DFT results

Q: What does r²SCAN give for a Cd-for-In substitution in Yb₂Pd₂In in P4/mbm (1 out of 6)?
A: The cell parameter a is 7.492 Å, the lattice parameter c is 3.876 Å, the average of the 4 shortest interatomic distances from the doping site is 2.942 Å and the per-atom volume change ΔV/V_0 is -0.003 %.